rhombohedral PdNi7 [No. 166], (11-20) surface, 3.8 Å thick film
functional: r2SCAN meta-GGA
surface energy per unit area: 2.21 J m⁻²

rhombohedral Ti3Al2 [No. 166], tantalum dopant on a titanium site (next to 6 Al and 8 Ti), sublattice concentration 1/21
functional: DFT (PBEsol)
density of states within about 0.4 eV of the Fermi energy: 0.940 states/eV per atom
degree of spin polarisation around EF: -0.56 %
net spin magnetisation per cell: 4.667 μB
maximum site-projected spin moment: 0.336 μB

triclinic HgGa2Se3Te [No. 1]
functional: TASK
theoretical widest gap in the density of states around EF: 1.812 eV
theoretical HOMO-LUMO gap: 1.812 eV

MgCu2-type YbFe2, neutral vacancy on the ytterbium sublattice, supercell of 24 atoms
functional: optB88-vdW
remark: 4f moments left out
degree of spin polarisation around EF: -45.63 %
net spin magnetisation per cell: 33.43 μB
maximum site-projected spin moment: 2.191 μB